DFT results

crystal	space group	method	remark	energy relative to the composition-weighted average of Rb₄TeSSe₄ and Cs₄TeSSe₄ in their Cm forms [meV/atom]
Cs3RbTeSSe4	Cm	WC	doubtful: it includes the strain energy of another functional's geometry	6.199